Simulation summary

Q: What does r2SCAN meta-GGA give for an interstitial N2 molecule in amorphous In-Ga oxide (In:Ga = 2:1) (at a site beside a void where it rests at charge 0 as an N2 molecule, with N bonded to no metal, and N bonded to In at 2.35 Å, Fermi level at the conduction band minimum, against N2 gas) (remark: a learned potential made the glass; not checked against measurements; without dispersion; one site in one model)?
A: The energy required to form the defect in charge state 0 is 1.17 eV.